According to GGA-PBEsol, a thin film exposing the (11-20) face of Ti-Ag-In compound TiAgIn (approx. thickness 9 Å, Hg instead of the outermost Ag) has a mean distance to the nearest neighbour of 2.802 Å, a height between the outermost atoms of 7.585 Å and a distance from a replaced site to the nearest atom of the rest of the film of 2.908 Å. At the r2SCAN meta-GGA level, a neutral helium interstitial in TlMnAlF6 (thallium manganese aluminum fluoride) (#149) (27-atom supercell, referenced to the pure elements) shows a defect formation energy of 0.07 eV. According to SevenNet-0 (machine-learned potential), the Ni-Cu compound Ni5Cu6 (#12) (remark: without LO-TO splitting) has a top optical phonon of 238 cm-1. According to r2SCAN meta-GGA, orthorhombic Cu2CdGeSe4 has a volume of 23.1 Å³/atom. According to r2SCAN meta-GGA, sulfur substituting for selenium (site 5 of 5) in NbW3Se5Te3 (#1) (substitution level 1/10) has a density of states within about 0.4 eV of the Fermi level of 0.362 states/eV per atom. At the HSE06 hybrid DFT level, the (11-20) surface of RbLiSnCl6 (P312) (6.5 Å film) shows a surface energy of 0.07 J/m2. At the SCAN+rVV10 level, a (11-20) slab of Sn2AsTe (#160) (slab thickness = 4.1 Å) shows a density of states within about 0.2 eV of the Fermi level of 0.277 states/eV per atom. According to WC, tellurium substituting for bromine (next to 2 Bi) in trigonal Cs3Bi2Br9 (substitution level 1/18) has a net spin moment of the cell of 1 μB and a largest spin moment on one atom of 0.762 μB. According to r2SCAN meta-GGA, a (100) slab of Cu-Zn-Al compound Cu2ZnAl2 (#59) (slab thickness = 6.1 Å) has a surface energy of 1.37 J/m2. According to r2SCAN meta-GGA, a (110) slab of Au-Cu compound AuCu4 (#139) (slab thickness = 3.8 Å) has a work function of 4.90 eV. In the lab, undoped ZnS (6H, P63mc) shows a band gap of 3.84 eV. According to N12, cadmium substituting for zinc (site 1 of 3) in 6H-ZnS (substitution level 1/24) has a computed widest gap near the Fermi level of 2.443 eV and a computed gap between filled and empty levels of 2.443 eV. At the GGA-PBEsol level, a (010) slab of CaYCuTe3 (calcium yttrium copper telluride) (#11) (slab thickness = 6.3 Å) shows an electron affinity of 3.90 eV. At the r2SCAN meta-GGA level, CdBe2Se2S (#9) shows a hole mass (harmonic mean over directions) of 0.506 m_e and an energy of mixing from CdBe2S3 and CdBe2Se3 in the Cc structure of 6.503 meV/atom. At the HSE06 hybrid DFT level, a neutral vacancy on the sulfur sublattice (4-fold site) in V4PdS8 (vanadium palladium sulfide) (#119) (26-atom supercell, referenced to the pure elements) (remark: doubtful: it includes the strain energy of another functional's geometry) shows a defect formation energy of -3.75 eV. At the DFT-LDA level, phosphorus substituting for tellurium (site 1 of 3) in La2SbTe3 (#129) (8.33% P doping) shows a density of states within about 0.4 eV of the Fermi level of 0.285 states/eV per atom. At the r2SCAN meta-GGA level, a (11-20) slab of Hf2TiVN4 (hafnium titanium vanadium nitride) (#166) (slab thickness = 7.7 Å) (remark: doubtful) shows a surface energy of 2.66 J/m2.